DFT results

[r²SCAN] diamond cubic Si (Fd-3m, No. 227), substitutional germanium paired with substitutional platinum, N↑ − N↓ equivalent to 0 μB at q = 0 and 1 μB at q = -1 (remark: the spin is unsure; the pair isn't bound at some charges; other motions may carry the capture; the carrier changes its orbital on the way; such barriers missed their lab check, and real ones can be far lower): Marcus hole-capture barrier, q = -1 = 0.83 eV
[DD-r2SCAN] β-Ga2O3, potassium incorporated on the gallium sublattice, Ga site type: 6 × O at mean 2.00 Å, spin polarization 1 μB at q = -1 and 0 μB at q = -2 (remark: one charge is never the lowest (negative U); the host also self-traps holes; such barriers missed their lab check, and real ones can be far lower): Marcus hole-capture barrier, q = -2 = 0.22 eV
[HSE] beta-Si3N4 (P63/m), C on Si's site next to Ge on Si's site, net spin 0 μB at charge -2 and 1 μB at charge -3, in a metastable form at charge -2 (remark: one charge is never the lowest (negative U); other motions may carry the capture; one vibration describes it poorly; from an extrapolated curve; such barriers missed their lab check, and real ones can be far lower): Marcus hole-capture barrier, q = -3 = 0.97 eV
[HISS] rutile TiO2, tungsten incorporated on the titanium sublattice, N↑ − N↓ equivalent to 0 μB at q = +2 and 1 μB at q = +1 (remark: depends on the cell's size; the host also self-traps holes; from an extrapolated curve; such barriers missed their lab check, and real ones can be far lower): Marcus hole-capture barrier, q = +1 = 1.15 eV
[HISS] 4H-SiC (P63mc), S on C's site next to a vacancy of Si, on the hexagonal site of C and the quasi-cubic site of Si, net spin 2 μB at charge 0 and 1 μB at charge -1 (remark: the spin is unsure; such barriers missed their lab check, and real ones can be far lower): activation barrier for capture of an electron at charge 0, Marcus model = 0.57 eV, Marcus hole-capture barrier, q = -1 = 1.72 eV
[HISS] theta-Al2O3 (C2/m), N on O's site, on the O site with 3 Al neighbours at a mean 1.83 Å, net spin 1 μB at charge +2 and 0 μB at charge +1, in a metastable form at charge +1 (remark: such barriers missed their lab check, and real ones can be far lower): activation barrier for capture of an electron at charge +2, Marcus model = 1.43 eV, classical hole-capture energy barrier from the crossing of the configuration-coordinate curves, initial charge +1 = 0.00 eV, Marcus hole-capture barrier, q = +1 = 0.01 eV
[DD-r2SCAN] wurtzite GaN (P63mc, No. 186), calcium incorporated on the gallium sublattice paired with phosphorus incorporated on the nitrogen sublattice, total spin moment of 0 μB in the +1 charge state and 1 μB in the 0 charge state, with a metastable structure in the 0 charge state (remark: a lower electronic state was found; the carrier changes its orbital on the way; one vibration describes it poorly; such barriers missed their lab check, and real ones can be far lower): activation barrier for capture of an electron at charge +1, Marcus model = 0.03 eV, classical hole-capture energy barrier from the crossing of the configuration-coordinate curves, initial charge 0 = 0.19 eV, Marcus hole-capture barrier, q = 0 = 0.07 eV